Computed values

Q: What does PBEsol give for hexagonal Lu2CN2O2 (P6_3/mmc) (lattice fixed to that of In2CN2O2)?
A: The bulk modulus is 163 GPa.

Task: estimate the HSE06 result for hexagonal La2PdNiBi2 (P-6m2).
Answer: bulk modulus 77 GPa

Task: estimate the PBEsol result for tetragonal Ce2FeNiN (P4/mmm).
Answer: bulk modulus 129 GPa

Task: estimate the SevenNet-l3i5 (machine-learned potential) result for orthorhombic MoPtCo (Cmmm).
Answer: bulk modulus 230 GPa

Task: estimate the PET-MAD-S 1.6 (machine-learned potential) result for orthorhombic Ti3Ir2PdGaAl2 (Amm2).
Answer: bulk modulus 162 GPa

Q: What does EAM (force field) give for monoclinic Pd6CuAu (P2/m)?
A: The bulk modulus is 182 GPa.

Task: estimate the SevenNet-l3i5 (machine-learned potential) result for orthorhombic RuNiPt5Al (Pmm2).
Answer: bulk modulus 255 GPa

Q: What does r2SCAN give for monoclinic YNiIn (C2/m)?
A: The bulk modulus is 81 GPa.

Q: What does MACE-MPA-0 (machine-learned potential) give for tetragonal Ru3Co3Pt2Ni2 (P4mm)?
A: The bulk modulus is 238 GPa.

Task: estimate the PBEsol result for orthorhombic Co5Al6 (Immm).
Answer: bulk modulus 171 GPa

Q: What does HSE06 give for Hf2RuAl3 (P63/mmc)?
A: The bulk modulus is 155 GPa.

Task: estimate the PBEsol result for rhombohedral LaOH (R-3m).
Answer: bulk modulus 93 GPa

Q: What does PBEsol give for La4In5Se13 (Pbam)?
A: The bulk modulus is 61 GPa.

Q: What does rVV10 give for monoclinic C20H12N4S4 (C2/c) (remark: doubtful: the cell isn't fully relaxed)?
A: The bulk modulus is 12 GPa.

Q: What does PBEsol give for Cu7Ag2 (P-31m)?
A: The bulk modulus is 153 GPa.

Q: What does PET-OMat-S (machine-learned potential) give for monoclinic Ti2RhAl5 (C2/m)?
A: The bulk modulus is 121 GPa.

Q: What does vdW-DF give for orthorhombic SiTe (Cmc2_1) (input geometry: Cmc2_1, No. 36)?
A: The bulk modulus is 30 GPa.

Q: What does HSE06 give for trigonal La2Au6Al (P-3m1)?
A: The bulk modulus is 94 GPa.

Task: estimate the PET-OMat-S (machine-learned potential) result for cubic VCoGe (P-43m).
Answer: bulk modulus 148 GPa

Task: estimate the PBEsol result for Cr3Pd (Pm-3n).
Answer: bulk modulus 261 GPa

Q: What does PET-OMat-S (machine-learned potential) give for monoclinic Co3AgCu4 (Cm)?
A: The bulk modulus is 144 GPa.

Q: What does MACE-MPA-0 (machine-learned potential) give for orthorhombic V2Pd3Pt3 (Fmmm)?
A: The bulk modulus is 213 GPa.

Q: What does r2SCAN give for cubic ordered Fe2CoSi0.25Ge0.75 (P-43m)?
A: The bulk modulus is 188 GPa.

Task: estimate the MACE-MPA-0 (machine-learned potential) result for trigonal TiMoVO6 (P-31c).
Answer: bulk modulus 187 GPa